F⁺ fragment ion production via e⁻ + IrF$_{4}$ → IrF$_{3}$ + F⁺ + 2e⁻ in the gas phase | r²SCAN-D4//ωB97X-D3(BJ) (remark: not checked against measurements) | thermodynamic threshold energy at 0 K 21.81 eV
gas-phase dissociative ionization e⁻ + GeH3(OSiMe3) → GeH2(OSiMe3) + H⁺ + 2 e⁻ | ωB97M-V//ωB97X-D3(BJ) (remark: not checked against measurements) | thermodynamic threshold energy at 0 K 16.94 eV
the gas-phase dissociative electron attachment e⁻ + WOCl4(PMe3) → WOCl3(PMe3)⁻ + Cl | PBE0-D3(BJ)//ωB97X-D3(BJ) (remark: not checked against measurements) | thermodynamic threshold energy at 0 K 0.54 eV
gas-phase ion-pair formation e⁻ + Mo(EtCp)(CO)2(NO) → Mo(EtCp)(CO)2⁺ (rearranged) + NO⁻ + e⁻ | r²SCAN-D4//ωB97X-D3(BJ) (remark: not checked against measurements; a ground state's spin is unsure) | thermodynamic threshold energy at 0 K 10.30 eV